Calculated properties

PdMg3 (Pmmn, No. 59) by r²SCAN → L* 87, CIE a* -2, yellowness (b*) 5, C* 5
Cr(SO4)2 (C2/m) by r2SCAN+U+rVV10 → resistivity–mean free path product along the worst axis 621 ×10⁻¹⁶ Ω m², degree of transport spin polarisation 100 %
Cu2Rh2La3Si4 (Immm, No. 71) by r²SCAN → computed band gap 0.00 eV
PdMnSc2 (P4/mmm, No. 123) by r²SCAN → shear modulus 36.9 GPa, Young's modulus E 96.5 GPa, Poisson ratio (ν) 0.31, ρ_calc 5.66 g/cc, bulk modulus (K) 84.4 GPa, elastic anisotropy (universal index) 0.22
SbO3H (Fdd2, No. 43) by HSE06 → computed band gap 3.16 eV
Na2SbAsTe4 (P2/m, No. 10) by r2SCAN+rVV10 → electron occupation of the 5s subshell per antimony atom 2.0, occupied Sb 5s band centre relative to the VBM -8.49 eV, electron occupation of the 5p subshell per antimony atom 2.6, occupied Sb 5p band centre relative to the VBM -3.96 eV, electron occupation of the 4s subshell per arsenic atom 2.0, occupied As 4s band centre relative to the VBM -10.54 eV
Mo3Ti5 (Pmm2, No. 25) by r²SCAN → average partial charge on titanium by Bader partitioning 0.67 e, average partial charge on molybdenum by Bader partitioning -1.11 e
Al9NiSr (P63/mmc, No. 194) by r²SCAN → resistivity–mean free path product along the worst axis 19.0 ×10⁻¹⁶ Ω m²
BiSrO3 (R-3c, No. 167) by r²SCAN → ρ_calc 7.32 g/cc
ZnRuCo2C (P4/mmm, No. 123) by r²SCAN → largest sphere-integrated spin magnetic moment 1.26 Bohr magnetons, energy change from the most favourable altermagnetic order to the most favourable competing order -157 meV per magnetic atom
TlCs2Cl5 (Pnma, No. 62) by r2SCAN+rVV10 shifted to the HSE06 gap → refractive index n along [100] at λ = 589 nm 1.88, refractive index n_b at 589 nm 1.88, refractive index for 589 nm light polarised parallel to the c-axis 1.90
Ba8NiCu2 (C2/m) by r2SCAN+rVV10 → average Bader volume per Ba atom 52.0 Å3, average Bader volume per Ni atom 36.9 Å3, average Bader volume per Cu atom 37.9 Å3